| Compound | Space group | Case | Theory | Remark | Result |
|---|---|---|---|---|---|
| GB diffusion of O in the Σ5 (210)[001] symmetric tilt GB of fcc Rh | - | - | DFT-PBEsol | the same calculation in r2SCAN missed its lab check | segregation energy relative to the most stable site in bulk Rh (negative = favourable) -1.65 eV |
| an isolated pair of neutral Mg and Ga atoms | - | lowest electronic state found, relative to the separate atoms | scalar-relativistic PBE0 | not checked against measurements | two-body interaction energy at 0.5 Å separation 740.3 eV; two-body interaction energy at 0.6 Å separation 433.9 eV; two-body interaction energy at 0.7 Å separation 263.8 eV; two-body interaction energy at 0.8 Å separation 157.2 eV; two-body interaction energy at 0.9 Å separation 95.61 eV; two-body interaction energy at 1 Å separation 60.42 eV |
| amorphous InGaZnO4 cooled from the melt at 270 K/ps | - | O atom (bonded to 1 In, 1 Ga and 1 Zn; 3.84 Å from the defect) at interstitial H (charge -1; as H on metal; nearest metals Zn at 1.7 Å, In at 2.0 Å, Zn at 2.1 Å, Ga at 2.7 Å and Ga at 3.4 Å) | DFT-r2SCAN | not checked against measurements; a learned potential made the glass; usually not the lowest form at this charge; without the cell's charged background, about 0.2 eV higher per unit of positive charge; with the core hole its sign may differ | O 1s binding energy shift in the initial-state approximation, relative to the O mean in the pristine film -0.10 eV; ΔEB(O 1s, initial state) with respect to the same site in the defect-free cell 0.06 eV |
| wolfram | Im-3m, No. 229 | in uniaxial strain normal to (111), lateral lattice held | DFT-r2SCAN | - | true tensile stress σ at ε = 36% 53.4 GPa; true tensile stress σ at ε = 39% 52.4 GPa |
| gaseous HfCp2(NH2) | - | name: amidobis(cyclopentadienyl)hafnium | ωB97M-V//ωB97X-D3(BJ) | not checked against measurements | IE_v 5.29 eV; adiabatic ionisation potential (AIP) 5.27 eV |
| one Ta atom on free-standing pristine monolayer GaSe | - | - | r2SCAN+rVV10 | not checked against measurements; a trap on the path costs more to leave; the highest hop lies on one face, not in the crossing | penetration barrier through the sheet from the landing site 0.06 eV |
| gaseous Mo(SiHCl2)Cl3 | - | - | PBE0-D3(BJ)//ωB97X-D3(BJ) | the singlet is spin-contaminated, so the true gap may be twice this | singlet energy relative to the triplet 34.9 kJ mol⁻¹ |
| zinc-blende carborundum | - | iron incorporated on the carbon sublattice, charge +2, 2 unpaired electrons, Fe relaxed off the site, like an interstitial beside a vacancy, no free-carrier scattering, 1e20 defects/cm³ | r2SCAN + T-matrix and Boltzmann transport | this method missed its lab check on dopants that give free carriers; the defect's scattering is probably a little low; leaves out scattering by the defect's spin or reorientation | mode-averaged phonon-defect scattering rate at 2 THz with only the interatomic force constants (IFCs) perturbed 0.25 ns⁻¹; mode-averaged phonon-defect scattering rate at 3 THz with only the interatomic force constants (IFCs) perturbed 1.5 ns⁻¹; mode-averaged phonon-defect scattering rate at 4 THz with only the interatomic force constants (IFCs) perturbed 6.1 ns⁻¹; mode-averaged phonon-defect scattering rate at 6 THz with only the interatomic force constants (IFCs) perturbed 100 ns⁻¹; mode-averaged phonon-defect scattering rate at 8 THz with only the interatomic force constants (IFCs) perturbed 180 ns⁻¹; mode-averaged phonon-defect scattering rate at 12 THz with only the interatomic force constants (IFCs) perturbed 120 ns⁻¹ |
| bare Si(100), with buckled dimers (p(2×2)) | - | W atom (in Cl2OW; bonded to O and 2 Cl, and to Si of the surface) of reacted WOCl4 (split into Cl2OW (on Si) and 2 × Cl (on Si)), coverage 0.85 per nm² | r2SCAN ΔSCF on r2SCAN+rVV10 geometries | not checked against measurements; other products may be lower; less sure, as electrons probably drifted into a level that the hole pulls down; less sure for a transition metal in a compound | W 4f7/2 core-level binding energy shift ΔEB referenced to W coordinated by O and 4 Cl in the free WOCl4 molecule -5.07 eV; final-state (screening) part of the W 4f7/2 shift (relative to W bonded to O and 4 Cl in gaseous WOCl4) -2.69 eV |
| gaseous CBr2 | - | name: dibromomethylene | PBE0-D3(BJ)//ωB97X-D3(BJ) | not checked against measurements | vertical electron affinity 1.67 eV; electron affinity E(optimized neutral) − E(optimized anion) 2.02 eV; anion vertical electron detachment energy (VEDE) 2.33 eV |
| rutile TiO2 with 2 Zn for Ti and 4 Ta for Ti in 12 formula units | - | lowest arrangement found, stress-free, space group Cmm2, the ideal rutile cell's axes a ≤ b | r2SCAN+rVV10 | this method missed its lab check; undoped rutile TiO2 comes out much too soft | soft-mode frequency along the a axis 165 cm⁻¹; wavenumber of the soft transverse optical phonon polarised along b 165 cm⁻¹; frequency of the soft mode polarized along c 129 cm⁻¹; soft-mode fraction of the ionic dielectric constant along a 0.50; soft-mode fraction of the ionic dielectric tensor component ε_ion,bb 0.50; soft-mode dielectric strength normalised to the sum over all polar phonons (E ∥ c) 0.16 |
| aqueous conversion of [CeF(H2O)7]³⁺ (square antiprismatic, singlet) to [CeF(H2O)6]³⁺ (pentagonal bipyramidal, singlet) | - | balanced by liquid water | LC-ωPBE-D3(BJ)/SMD//B3LYP-D4 with no outer waters | not checked against measurements | standard free energy change ΔG° at 25 °C 7.3 kJ mol⁻¹ |
| CF2 adsorbed on the clean Ti(0001) surface | - | coverage 0.84 per nm², reacted: split into C (on Ti) and 2 × F (on Ti), 2 C-F bonds opened | vdW-DF2 | the same calculation in r2SCAN+rVV10 missed its lab check; other products may be lower | reactive adsorption energy E_ads vs. gas-phase adsorbate (more negative = stronger binding) -9.43 eV |
| amorphous Al2O3 with 7.2 OH/nm² | - | reaction [C6H4N3]* + MoCl5 → Cl* + [C6H4N3]MoCl4 at a full inhibitor layer of benzotriazole (bound by benzotriazole + OH* → C6H4N3* + H2O; 3.6 per nm²), less one molecule per cell,, 1.11 nm² cell | optB88-vdW//r2SCAN+rVV10 | not checked against measurements; one patch of a glass that a learned potential made; the slab has a lower form | reaction energy from the separated reactants to the separated products 0.64 eV |
| H-adatom-decorated W_Mo in isolated 1L 2H-MoS2 | - | - | DFT-HSE06 | a charge is only barely stable | favored charge state with the Fermi energy at the gap centre 1 e; most positive stable charge state 1 e; minimum stable charge state -1 e |
| anti-NiAs-type rhodium monoboride | - | - | optB88-vdW//rev-vdW-DF2 | not checked against measurements | formation energy -0.3 eV atom⁻¹ |
| CHC on Ru(0001) | - | 1.02 nm² cell | r2SCAN+rVV10//rev-vdW-DF2 | lies above a mixture of thinner and denser layers in rev-vdW-DF2 | average formation energy per adsorbed species at 8.8 per square nanometre, relative to CH4 and H2 in the gas phase 3.20 eV |
| gas-phase dissociation IrCp(C2H4) → Ir(C2H4) + Cp | - | - | B2GP-PLYP-D3(BJ)//ωB97X-D3(BJ) | not checked against measurements | BDE(0 K) 4.05 eV |
| an extra Ru atom in amorphous Nb2O5 | - | charge 0, mean over cells | HSE06 on r2SCAN geometries | not checked against measurements; a learned potential made the glass | migration energy barrier to a distance of 10 Å, referenced to the lowest site 2.27 eV |
| Al–ligand bond cleavage in adsorbed Al(CH3CH(CH2)CH3)3F yielding surface-bound Al(CH3CH(CH2)CH3)2F and CH3CH(CH2)CH3 fragments on Al-terminated Al3Ta(110) | - | - | RPBE//rev-vdW-DF2 | the barrier may be too low, as DFT didn't follow the whole path | ETS − EIS, with the adsorbed reactant as initial state 0.57 eV |
| BN | F-43m | N vacancy at the coherent twin boundary on (111), a rotation twin, charge +1 | DFT-r2SCAN | not checked against measurements | dopant segregation energy at the site closest to the fault plane, taken from the side of the polar fault with the lower dopant energy, negative values meaning segregation is favored 0.177 eV; dopant segregation energy at the most favorable site near the fault, taken from the side of the polar fault with the lower dopant energy, negative values meaning segregation is favored 0.044 eV |
| fcc Au bicrystal boundary of Σ3 asymmetric tilt type, (55-7)∥(-1-13), tilt axis [1-10] | - | - | DFT-r2SCAN | this method missed its lab check; a lower structure may exist; may depend on the cell's size | excess energy of the grain boundary per unit area 0.27 J m-2; excess volume per area, ΔV/A 0.26 Å |
| tungsten silicide | I4/mmm, No. 139 | titanium incorporated on the silicon sublattice | RPBE | not checked against measurements | E_f − E_f,min for Ti sites, W-rich limit bounded by zero native defect formation energy 0.00 eV; E_f − E_f,min for Ti sites, Si-rich limit bounded by zero native defect formation energy 5.05 eV; formation energy relative to the most stable Ti site, at the midpoint of the chemical potential range 1.40 eV |
| t-ZrO2 (space group P42/nmc) with 6.25% Si on cation sites and 3.12% uncompensated V_O per O site | - | stress-free, one quasi-random Zr30Si2O62 cell | r2SCAN+rVV10 | - | Born effective charge Z* of Si (average) 3.69 e; Born effective charge Z* of Zr (average) 5.30 e; Born effective charge Z* of O (average) -2.69 e |